Calculated properties

DD-PBE0 on HSE06 geometries run on m-ZrO₂, (N(O)–Hᵢ) defect complex, charge -1, spin 1/2, on the O site with 3 Zr at a mean 2.09 Å, about C1 symmetry, nucleus: Zr with 7 O at 2.03 to 2.28 Å, 3.35 Å from the atom with the most spin (remark: not checked against measurements; this charge is never the stable one) finished: e²qQ/h (⁹¹Zr) = -22.2 MHz
r2SCAN on HSE06 geometries run on HfZrO4 (Pc), C on O's site next to a vacancy of O, polar orthorhombic phase, Hf and Zr in alternate (001) planes, charge +1, spin 1/2, on the O site with 2 Hf and 2 Zr at a mean 2.19 Å and the O site with 2 Hf and 2 Zr at a mean 2.19 Å, about C1 symmetry, nucleus: Zr with 6 O at 2.06 to 2.37 Å and 1 C at 2.45 Å, 2.45 Å from the atom with the most spin (remark: this charge is never the stable one) finished: e²qQ/h (⁹¹Zr) = -17.7 MHz, ∫(ρ↑ − ρ↓) dV over the atom's Voronoi cell = 0.040 electrons